{"formula": "TiSi", "sg": "Pnma", "case": "Ag on Si's site", "xc": "PBEsol on r2SCAN geometries", "remark": "not checked against measurements", "heat of solution of silver (references: bulk Ag and bulk Si) [eV]": 2.54}
{"formula": "an extra Ir atom in amorphous MgAl2O4", "case": "charge +3, Fermi level at mid-gap, mean over cells' lowest sites", "xc": "r2SCAN meta-GGA", "remark": "not checked against measurements; a learned potential made the glass", "heat of solution relative to bulk Ir [eV]": 6.16, "solution energy relative to an isolated Ir atom [eV]": -0.94}